Formula	Symmetry	Case	Theory	Result	experiment
tetragonal ordered Ge₀.₇₅Sn₀.₂₅	No. 115	+1.2% [110] uniaxial strain	PET-OMAD-S (machine-learned potential)	ΔE vs. the undeformed cell 0.627 meV per atom; uniaxial tensile stress (negative in compression) 0.672 GPa	-
zinc-blende cadmium telluride	No. 216	+2.4% (001) biaxial strain	B3LYP	calculated bandgap energy 1.36 eV	unstrained CdTe (F-43m): band gap = 1.5 eV (bulk)